{"compound": "TiNbCP", "space_group": "P4/mmm", "method": "MACE-MPA-0 (machine-learned potential)", "remark": "without LO-TO splitting", "highest Γ-point phonon frequency [cm^-1]": 391}
{"compound": "tetragonal Al2AsSb", "space_group": "#115", "system": "+2% equibiaxial strain in (001)", "method": "DFT-PBE", "remark": "without LO-TO splitting", "highest Γ-point phonon frequency [cm^-1]": 340}